Calculated properties

NbCoAl5 (P4/mmm) by r²SCAN -> colour CIELAB (L*) 74, colour CIELAB (a*) 1, colour CIELAB (b*) 4, colour CIELAB (C*) 4
CaAuInGa (Cmc21) by r²SCAN -> colour CIELAB (L*) 80, colour CIELAB (a*) 0.00, colour CIELAB (b*) -2, colour CIELAB (C*) 2
Ni2Y2SiC (Immm) by r²SCAN -> colour CIELAB (L*) 73, colour CIELAB (a*) -6, colour CIELAB (b*) 0.00, colour CIELAB (C*) 6
Ga8Yb3 (Immm) by r²SCAN -> colour CIELAB (L*) 79, colour CIELAB (a*) -2, colour CIELAB (b*) 1, colour CIELAB (C*) 2
CuZr6N4 (Cmcm) by r²SCAN -> colour CIELAB (L*) 79, colour CIELAB (a*) -1, colour CIELAB (b*) 6, colour CIELAB (C*) 6
Zn2CuRhSr4 (P-6m2) by r²SCAN+rVV10 -> colour CIELAB (L*) 80, colour CIELAB (a*) 1, colour CIELAB (b*) 3, colour CIELAB (C*) 3
Al8Au4LaSi (I4/mmm) by r²SCAN -> colour CIELAB (L*) 73, colour CIELAB (a*) -1, colour CIELAB (b*) -1, colour CIELAB (C*) 2
Co2WAl (P4/mmm) by r²SCAN -> colour CIELAB (L*) 77, colour CIELAB (a*) 1, colour CIELAB (b*) 2, colour CIELAB (C*) 3
PdRh3Ca2Ge4 (P-4m2) by r²SCAN -> colour CIELAB (L*) 80, colour CIELAB (a*) 5, colour CIELAB (b*) 11, colour CIELAB (C*) 12
Pd3BaSi2 (C2/m) by r²SCAN -> colour CIELAB (L*) 79, colour CIELAB (a*) 1, colour CIELAB (b*) 11, colour CIELAB (C*) 11
Zn4Au9 (I4/m) by r²SCAN -> colour CIELAB (L*) 86, colour CIELAB (a*) 3, colour CIELAB (b*) 8, colour CIELAB (C*) 8
InSrGe (P6_3/mmc) by r²SCAN -> colour CIELAB (L*) 75, colour CIELAB (a*) 0.00, colour CIELAB (b*) 2, colour CIELAB (C*) 2
Au2CuAl (Cm) by r²SCAN -> colour CIELAB (L*) 84, colour CIELAB (a*) 1, colour CIELAB (b*) 9, colour CIELAB (C*) 10
Pt5Ru (P4/mmm) by r²SCAN -> colour CIELAB (L*) 90, colour CIELAB (a*) 0.00, colour CIELAB (b*) 4, colour CIELAB (C*) 4
AuPd2As (Cmcm) by r²SCAN -> colour CIELAB (L*) 79, colour CIELAB (a*) 2, colour CIELAB (b*) 8, colour CIELAB (C*) 8
Au2Ca5Sb5 (C2/m) by r²SCAN+rVV10 -> colour CIELAB (L*) 72, colour CIELAB (a*) -3, colour CIELAB (b*) -4, colour CIELAB (C*) 5